Simulation summary

Sc2RuZn2 (I4/mmm, tetragonal) was studied in BEEF-vdW (remark: doubtful), where its average DOS within approximately ±0.2 eV of the Fermi level equals 0.349 states/eV per atom.

Within HSE06, AlB2P2As (Imm2, orthorhombic) (+1% biaxial (100) strain at constant perpendicular cell length) is found to have a calculated energy band gap of 0.9 eV.